Simulation summary

Within rev-vdW-DF2, the reaction SiCl* + H* → HCl* + Si* on Co/Si-terminated CoSi2(110) (remark: this method missed its lab check) is found to have a transition-state energy relative to the separately adsorbed reactants of 1.88 eV.
Within binary-encounter-Bethe (BEB) theory on Hartree-Fock orbitals with an ωB97M-V threshold, gaseous In(Me-amd) (name: (N,N'-dimethylacetamidinato)indium) (remark: not checked against measurements) is found to have an electron-impact ionisation rate coefficient for Maxwellian electrons at kT = 2 eV of 1.4e-15 m³/s and an electron-impact ionisation rate coefficient for Maxwellian electrons at kT = 3 eV of 7.3e-15 m³/s.
The reaction In-O + H2 → In-H + H-O of one molecule with one In-O bond in InGaZnO4 with an amorphous structure (at one 2.09 Å bond picked for a low transition state, with the attacked In bonded to 5 O, and the leaving O to 1 Zn and 2 In at angles of 93° and 132° to the bond, at the transition state) was studied in r2SCAN+rVV10 (remark: a learned potential made the glass; other bonds change too; reducing the cations instead may be far more favourable), where its Bader atomic charge Q of the attacked indium centre equals 1.89 e, its Bader effective charge of the departing O atom equals -1.21 e, its atoms-in-molecules (AIM) net charge of the molecule's attacking hydrogen equals -0.28 e and its net atomic charge of the transferred H from Bader analysis equals 0.29 e.
Within r2SCAN+rVV10//rev-vdW-DF2, the reaction Ru(PhEt)(chd)(g) → Ru(s) + PhEt(g) + chd(g) (PhEt: ethylbenzene, chd: 1,3-cyclohexadiene) (remark: this method missed its lab check, putting depositions too far uphill) is found to have an electronic energy of reaction of -0.70 eV, a Gibbs reaction energy at 200 °C, all gases at 1 bar each of -1.64 eV, a Gibbs reaction energy at 300 °C, all gases at 1 bar each of -1.83 eV and a Gibbs reaction energy at 400 °C, all gases at 1 bar each of -2.02 eV.
Within DFT-HSE06, oxygen interstitial close to the amorphous HfO2/amorphous In2O3 interface (at a depth of 0.3 Å in amorphous HfO2 from interface 2, bonded to 1 Hf + 2 O for q = +2 and to 3 Hf for q = -2) (remark: one site in one model; includes a wider rearrangement of the stack; its depth differs with its charge; this method missed its lab check) is found to have an Et − Ev (0/-2), a-In2O3 of 1.79 eV, a depth of the (0/-2) defect level below the conduction band edge of amorphous In2O3 of 0.25 eV, an Et − Ev (0/-2), a-HfO2 of 1.79 eV and a depth of the (0/-2) defect level below the conduction band edge of amorphous HfO2 of 3.76 eV.
Ge on Ga's site in luzonite Ga3AlAs4 (space group P-43m) (an ordered alloy) was studied in DD-RSH-CAM (remark: a less sure level; a charge may not be stable; this method missed its lab check), where its transition level ε(+/0) measured from the VBM equals 1.71 eV, its transition level ε(+/0) measured down from the CBM equals 0.18 eV, its transition level ε(0/-) measured from the VBM equals 1.84 eV and its transition level ε(0/-) measured down from the CBM equals 0.05 eV.
A cobalt-for-hafnium substitution in hafnium zirconium oxide (HfZrO4) (space group Pc) (polar orthorhombic phase, Hf and Zr in alternate (001) planes, charge -1, spin 2, about C1 symmetry, nucleus: O with 2 Zr at 2.00 to 2.13 Å and 1 Co at 2.01 Å, 2.01 Å from the atom with the most spin) was studied in r2SCAN on HSE06 geometries, where its eQV_zz/h at the ¹⁷O nucleus equals -2.73 MHz and its spin density integrated over the atom's Voronoi cell equals 0.124 electrons.
Within DFT-r2SCAN, a pair made of interstitial hydrogen and a silicon-for-lanthanum substitution in hexagonal La2O3 (space group P-3m1) (charge 0, Cs symmetry, local vibrational mode: the 3rd highest of 7, shared by the defect's H and Si) (remark: its lab check passed, but had no case like this) is found to have a harmonic wavenumber of 886 cm^-1, an ω_harm (70-site cell, 1 k-point) of 872 cm^-1, an ω_harm (defect H → D) of 880 cm^-1, a harmonic vibrational frequency with silicon-30 substituted for the defect's silicon-28 atom of 875 cm^-1 and an ω_harm (¹⁶O→¹⁸O, one O at 1.65 Å from defect Si) of 871 cm^-1.
Nickel diffusing by the vacancy mechanism in intermetallic OsAl (space group Pm-3m) (on the Os sublattice, in a pair with one Os vacancy) was studied in RPBE on r2SCAN geometries (remark: not checked against measurements), where its impurity–vacancy binding energy (positive if attractive) equals 0.16 eV.
Within HSE06 on r2SCAN geometries, an O atom (bonded to 3 Ga at 1.85 to 2.08 Å) in amorphous phase of In-Ga-Zn-O with 1:4:1 cation stoichiometry (pristine, quenched model 6) (remark: such values missed their lab check; a learned potential made the glass) is found to have an oxygen-17 quadrupolar coupling C_Q of 5.59 MHz.
A gold-for-indium substitution in zinc-blende InP (charge +1, spin 3/2, about Td symmetry, nucleus: In with 4 P at 2.56 Å, 7.22 Å from the atom with the most spin, mean of 12 alike) was studied in PBEsol on HSE06 geometries (remark: the ground state is unsure; a mean over unlike nuclei or directions; not a gapped ground state in this method), where its spin density integrated over the atom's Voronoi cell equals 0.000 electrons.
The recoil ejection of F from the surface of clean Ge(100)-p(2×2) buckled-dimer surface after addition of 4.7 HF per nm² (outward normal impulse on an outermost fluorine atom bound to 1 surface germanium atom, 1.28 nm² simulation cell at 0 K) was studied in DFT-r2SCAN, where its pre-kick F-Ge surface-attachment bond length equals 1.76 Å and its atoms-in-molecules (AIM) charge on the kicked F before the impulse equals -0.67 e.
Within r2SCAN-D4/SMD//B3LYP-D4, Ge–Si bond cleavage in GeH3-SiH3 (SiGe cluster model) by OH⁻ and N(CH3)4⁺ in aqueous solution (extra explicit H2O: 3, etchant: 1 mol/L, preassociated, pathway: direct, no adduct) (remark: this method missed its lab check; ωB97M-V's barriers for Ge and SiGe are far above those from measured etch rates) is found to have an activation free energy at 25 °C (largest rise from the reactants or any earlier minimum) of 109.9 kJ/mol and a log10 of the per-bond transition state theory rate in s⁻¹ at 25 °C with 1 M preformed etchant complex of -6.5.
Within RPBE, N2OSi2 (space group Cmc2_1) (sinoite structure (lattice parameters c < b < a), tension along [001] under uniaxial stress) is found to have a true stress at 1% elongation of 3.02 GPa, a true stress at 2.5% elongation of 7.55 GPa, a true stress at 5% elongation of 14.9 GPa, a true stress at 7.5% elongation of 22.0 GPa, a true stress at 10% elongation of 28.5 GPa and a true stress at 12.5% elongation of 34.1 GPa.
A Zn atom (neighbours O at 1.96, 1.99 and 2.04 Å; H at 1.67 Å; nearest metal Zn at 2.83 Å; 1.67 Å from the defect) at an O vacancy holding two H (charge 0; as two H on metals; the missing O was bonded to 4 Zn; nearest metals Zn at 1.7 Å, Zn at 2.0 Å, Zn at 2.5 Å, Zn at 3.1 Å and Zn at 3.4 Å) in amorphous In-Zn-O with In:Zn = 1:3 was studied in HSE06 on r2SCAN geometries (remark: such values missed their lab check; a learned potential made the glass; includes a lasting rearrangement of the glass), where its C_Q(⁶⁷Zn) equals -8.5 MHz and its quadrupolar asymmetry equals 0.61.
Within ωB97X-D3(BJ), the gas-phase conversion of Si(OCH3)3(OH) to Si(OCH3)2(OH)2 via protonolysis by H2O with release of CH3OH is found to have an activation entropy ΔS‡ at 298 K and 1 bar for the singlet pathway from isolated reactants of -182.7 J/(mol K) and a zero-point energy correction to the activation enthalpy from separated reactants (singlet pathway) of 6.9 kJ/mol.
An O atom (neighbours Ga at 1.84 Å (which has 4 O), In at 2.02 Å (4 O), In at 2.25 Å (4 O); 3.62 Å from the defect) at an O vacancy holding one H (charge -1; as H on metal; the missing O was bonded to 1 In and 2 Ga; nearest metals Ga at 1.6 Å, In at 1.7 Å, Ga at 2.1 Å, Ga at 3.2 Å and Ga at 3.8 Å) in amorphous In-Ga oxide (In:Ga = 1:2) was studied in DFT-r2SCAN (remark: not checked against measurements; a learned potential made the glass; metals trap two of the electrons, and in HSE06 such forms are almost never as stable as charge +1; without the cell's charged background, about 0.2 eV higher per unit of positive charge; with the core hole its sign may differ), where its O 1s binding energy shift without final-state effects, relative to the O average in the defect-free film equals 0.09 eV and its O 1s binding energy shift in the initial-state approximation, relative to the same atom without the defect equals -0.59 eV.
Within r2SCAN + one-dimensional multiphonon theory with HSE06 coupling, a rhenium-for-gallium substitution in monoclinic Ga2O3 (Ga sublattice position coordinated by 6 O atoms, mean separation 2.00 Å, total spin magnetization 2 μB (charge state +2), 3 μB (charge state +1)) (remark: from an extrapolated curve; other routes probably dominate; such values missed their lab check badly, and real capture can be far faster) is found to have a direct nonradiative multiphonon electron capture cross section at T = 300 K, initial charge state +2 of 6.6e-18 cm².
Within DFT-HSE06, an As vacancy near the interface of pseudomorphic Al0.25Ga0.75As on GaAs(001) (2.1 Å into the Al0.25Ga0.75As from interface 1, at a site bonded to 1 Al + 3 Ga) (remark: one site in one model; this method missed its lab check) is found to have an isotropic part of the 69Ga hyperfine tensor at the atom with the largest spin, charge state -2 of 1437.0 MHz.
Within ωB97M-V//r2SCAN+rVV10, the reaction Si2H6(g) → SiH3* + SiH3* (dissociative adsorption; SiH3 goes to the Ga atom and SiH3 to the As atom) at a threefold atom at the trench's edge and the dimer atom that it bears (bare Ga and bare As) on clean GaAs(001)-β2(2×4) (2.55 nm² cell) (remark: r2SCAN+rVV10 missed its lab check on barriers) is found to have a surface reaction barrier from the adsorbed reactant, E_act of 1.69 eV, an apparent activation energy (TS relative to the separated reactants) of 1.02 eV, a reverse reaction barrier of 2.27 eV and an overall activation energy, largest rise from any state to a later one of 1.69 eV.
Within PBE0-D3(BJ)//ωB97X-D3(BJ), gaseous GaMe3(thf) (name: trimethyl(tetrahydrofuran)gallium) (remark: not checked against measurements; the ion is at best metastable) is found to have an E(neutral) − E(anion) at the optimised anion geometry (weakly bound fragments) of 0.87 eV.
Within r2SCAN+rVV10, an isolated slab with 6 metal-atom layers built from bulk P42/nmc ZrO2 in the (101) orientation (indexed on a 3.6 × 3.6 × 5.2 Å cell, with 2 H2O taken up on each face, doped with 2 Al for Zr and 1 O vacancy per 45 Å² cell, dopants in the second cation layer) (remark: not checked against measurements; includes a lasting rearrangement of the host) is found to have an average effective coordination number of Al of 4.9, a ⟨d_bond⟩ of Al of 1.868 Å, an average Bader charge on the aluminum atoms of 2.51 e, an Al–Al NN distance of 3.04 Å, a shortest Al–V_O distance of 2.58 Å and a mean Δ(bond vector) far from dopants of 0.03 Å.
Within optB88-vdW on rev-vdW-DF2 geometries, an ordered monolayer of the amine C4H11N (R-NH2 → RNH2*, R = butyl) on bare WC(0001), ending in W (3.9 molecules per nm², 2 per cell) (remark: this kind of calculation missed its lab check; such changes were mostly too negative; noisy by about 0.05 eV) is found to have a coating-induced work function change of -2.55 eV.
the aqueous cleavage of the Si-O bond of Si(OSiH3)3-OSiH3 (a cluster model of SiO2) by two HF (3 further explicit waters, etchant at 1 mol/L, its parts already together, associative path) was studied in r2SCAN-D4/SMD//B3LYP-D4 (remark: this method missed its lab check), where its activation free energy at 25 °C (largest rise from the reactants or any earlier minimum) equals 62.0 kJ/mol and its log10 of the per-bond transition state theory rate in s⁻¹ at 25 °C with 1 M preformed etchant complex equals 1.9.
Within optB88-vdW//rev-vdW-DF2, NH2NH adsorbed on Ir(211) precovered with 1.6 (MeCp) per nm² (1.82 nm² cell) (remark: the same calculation in rev-vdW-DF2 missed its lab check on clean surfaces; the clean surface's cell may differ in width) is found to have a change in adsorption energy relative to the clean surface (positive = weaker binding) of 0.24 eV.
Within LAK on r2SCAN geometries, an O atom (bonded to 4 Zn; 3.53 Å from the defect) at an O vacancy (charge +2; the missing O was bonded to 4 Zn; nearest metals Zn at 1.9 Å, Zn at 2.0 Å, Zn at 2.2 Å, Zn at 2.5 Å and Zn at 3.4 Å) in amorphous phase of In-Ga-Zn-O with 1:1:4 cation stoichiometry (remark: such values missed their lab check; a learned potential made the glass; includes a lasting rearrangement of the glass) is found to have an oxygen-17 quadrupolar coupling C_Q of 2.47 MHz.
the reaction Pt(MeCp)(CH3)3(g) + CH3CH2OH(g) → Pt(s) + cyclo[C(CH2)CHCHCHCH](g) + CH3CHO(g) + 3 CH4(g) was studied in CCSD(T) with measured sublimation enthalpies, where its 298 K reaction enthalpy equals -1.30 eV.
Within r2SCAN+rVV10, the etch step (*O)2SiF(OH) + HCl(g) → (*O)2SiClF + H2O(g) (HCl replacing OH) on a-SiO2 with 4.1 OH/nm² (site with one Si atom initially bonded to one F (1.59 Å) and three O (1.59, 1.61, 1.63 Å), 1.45 nm² surface cell) (remark: not checked against measurements; one patch of a glass that a learned potential made; one site of one small amorphous model; the reference surface relaxed to a lower form; the surface is metastable, as it has a lower form) is found to have a pre-reaction adsorption energy, negative for a bound state of -0.51 eV.
Within DFT-r2SCAN, Y at the Σ13 (510)[001] symmetric tilt grain boundary in bcc Mo (substituting on the most compressed Mo site, one solute atom per 0.76 nm²) (remark: this method missed its lab check) is found to have an energy of the segregated solute minus that of the solute on a substitutional site in bulk Mo of 0.51 eV.
Within PBEsol on rescaled r2SCAN geometries, an added sulfur atom in amorphous W2N (in one cell, at the highest saddle of the easiest endless path, with nearby atoms W 2.29, W 2.35, W 2.38, W 2.40, W 2.40, N 2.48, N 2.59 Å away, without zero-point energy) (remark: not checked against measurements; a site's energy may be too low, if the glass itself settled; the glass itself settled at a saddle, which makes this unsure; a cell of the glass isn't fully settled; the settled glass's own saddles weren't calculated, which makes the barrier unsure; a most stable site has a host atom moved to another place, and a lower one may have been missed; for H in metallic glasses such barriers are mostly above the measured ones; a learned potential made the glass) is found to have a diffusion energy barrier of 4.11 eV.
Within harmonic transition-state theory on optB88-vdW//rev-vdW-DF2, the reaction CH4* → CH3* + H* on Al-terminated D023-ZrAl3(110) (remark: the same calculation in rev-vdW-DF2 missed its lab check on barriers) is found to have a log10(k1/s⁻¹), forward step, T = 200 °C of -3.0, a log10(k1/s⁻¹), forward step, T = 300 °C of -0.6, a log10(k1/s⁻¹), forward step, T = 400 °C of 1.1, a log10(k_rev/s⁻¹) at 300 °C, per site at unit coverages of 1.5 and a log10 of the reactive uptake coefficient per gas-surface collision at T = 300 °C of -11.7.
Within r2SCAN ΔSCF on HSE06 geometries, a Ga atom (bonded to 1 H at 1.54 Å and 3 N at 1.96 to 2.01 Å; bonded to the added H; 0.6 Å into the GaN from the interface at the Ga face (0001) of GaN) at an O vacancy with added H (charge -1; 0.9 Å into the amorphous SiO2 from the interface at the Ga face (0001) of GaN) in a stack of SiO2 on the polar planes of GaN (remark: atoms' shifts narrowly missed their lab check; one small model of the interface; atoms move off their sites) is found to have a Ga 2p BE shift (reference: mean line position inside defect-free GaN) of -0.87 eV.